Calculated properties

ordered Ga0.2Al0.8N (R3m, rhombohedral)
functional: r2SCAN
mean lattice thermal conductivity at 300 K: 137.9 W/(m K)
lattice thermal conductivity across the c axis at 300 K: 175.2 W/(m K)
mean lattice thermal conductivity at 300 K with a single isotope of each element: 143.2 W/(m K)